DFT results

Calculations on a Zn atom (bonded to 4 O; 3.71 Å from the defect) at an O vacancy (charge 0; the missing O was bonded to 2 In and 1 Zn; nearest metals In at 1.6 Å, In at 1.9 Å, Zn at 3.4 Å, Zn at 3.4 Å and Zn at 3.5 Å) in low-density amorphous InGaZnO4 (5.53 g/cm³) with r²SCAN (remark: not checked against measurements; a learned potential made the glass; with the core hole its sign may differ) yield a Zn 1s binding energy shift without final-state effects, relative to the Zn average in the defect-free film of 0.10 eV and an initial-state ΔBE(Zn 1s) vs. the same atom without the defect of -0.28 eV.
With r²SCAN, we obtain for a Zn atom (bonded to 4 O; 2.51 Å from the defect) at interstitial H (charge -1; as a hydroxyl; nearest metals Zn at 2.4 Å, Zn at 2.5 Å, Zn at 2.6 Å, In at 2.8 Å and Zn at 3.1 Å) in a-In–Ga–Zn–O with cation ratio In:Ga:Zn = 1:1:2 (remark: not checked against measurements; a learned potential made the glass; it may ionize in a larger cell; metals trap two of the electrons, and in HSE06 such forms are almost never as stable as charge +1; without the cell's charged background, about 0.2 eV higher per unit of positive charge; with the core hole its sign may differ) a Zn 1s binding energy shift without final-state effects, relative to the Zn average in the defect-free film of -0.27 eV and an initial-state ΔBE(Zn 1s) vs. the same atom without the defect of -0.13 eV.
Calculations on a Zn atom (bonded to 4 O; 3.52 Å from the defect) at an O vacancy holding one H (charge -1; as H on metal; the missing O was bonded to 1 In and 3 Zn; nearest metals Zn at 1.5 Å, Zn at 1.8 Å, In at 2.0 Å, Zn at 2.5 Å and Zn at 3.1 Å) in amorphous In-Zn oxide (In:Zn = 1:3) with r²SCAN (remark: not checked against measurements; a learned potential made the glass; it may ionize in a larger cell; metals trap two of the electrons, and in HSE06 such forms are almost never as stable as charge +1; without the cell's charged background, about 0.2 eV higher per unit of positive charge; with the core hole its sign may differ) yield a Zn 1s binding energy shift without final-state effects, relative to the Zn average in the defect-free film of 0.53 eV and an initial-state ΔBE(Zn 1s) vs. the same atom without the defect of 0.14 eV.
With r²SCAN, we obtain for a Zn atom (neighbours O at 1.89, 1.90, 1.98 and 2.37 Å; nearest metal Zn at 2.81 Å; 2.37 Å from the defect) at interstitial H (charge +1; as a hydroxyl; nearest metals Zn at 2.4 Å, Zn at 2.6 Å, In at 2.6 Å, In at 2.8 Å and In at 3.0 Å) in amorphous In-Zn oxide (In:Zn = 1:1) (remark: not checked against measurements; a learned potential made the glass; without the cell's charged background, about 0.2 eV higher per unit of positive charge; with the core hole its sign may differ) a Zn 1s binding energy shift without final-state effects, relative to the Zn average in the defect-free film of 0.60 eV and an initial-state ΔBE(Zn 1s) vs. the same atom without the defect of 0.52 eV.
With r²SCAN, we obtain for a Zn atom (bonded to 4 O; 3.57 Å from the defect) at interstitial H (charge -1; as H on metal; nearest metals Zn at 1.6 Å, Zn at 2.0 Å, Zn at 2.5 Å, Zn at 2.7 Å and Zn at 3.1 Å) in a-In–Ga–Zn–O with cation ratio In:Ga:Zn = 1:1:4 (remark: not checked against measurements; a learned potential made the glass; usually not the lowest form at this charge; without the cell's charged background, about 0.2 eV higher per unit of positive charge; with the core hole its sign may differ) a Zn 1s binding energy shift without final-state effects, relative to the Zn average in the defect-free film of 0.17 eV and an initial-state ΔBE(Zn 1s) vs. the same atom without the defect of -0.03 eV.
Calculations on a Zn atom (bonded to 4 O; 3.51 Å from the defect) at an O vacancy holding one H (charge +1; as H on metal; the missing O was bonded to 3 Ga; nearest metals Ga at 1.7 Å, Ga at 2.0 Å, Ga at 2.2 Å, Ga at 3.5 Å and Ga at 3.5 Å) in a-In–Ga–Zn–O with cation ratio In:Ga:Zn = 1:3:2 with r²SCAN (remark: not checked against measurements; a learned potential made the glass; without the cell's charged background, about 0.2 eV higher per unit of positive charge; with the core hole its sign may differ) yield a Zn 1s binding energy shift without final-state effects, relative to the Zn average in the defect-free film of 0.05 eV and an initial-state ΔBE(Zn 1s) vs. the same atom without the defect of 0.09 eV.
Calculations on a Zn atom (bonded to 4 O; to 5 O without the defect; 2.01 Å from the defect) at an O vacancy holding two H (charge +2; as one H on metal and a hydroxyl; the missing O was bonded to 1 In, 1 Ga and 2 Zn; nearest metals In at 1.8 Å, Zn at 2.0 Å, Zn at 2.2 Å, Ga at 2.4 Å and Zn at 3.6 Å) in amorphous In-Ga-Zn oxide (In:Ga:Zn = 2:1:1) with r²SCAN (remark: not checked against measurements; a learned potential made the glass; without the cell's charged background, about 0.2 eV higher per unit of positive charge; with the core hole its sign may differ) yield a Zn 1s binding energy shift without final-state effects, relative to the Zn average in the defect-free film of 0.14 eV and an initial-state ΔBE(Zn 1s) vs. the same atom without the defect of 0.43 eV.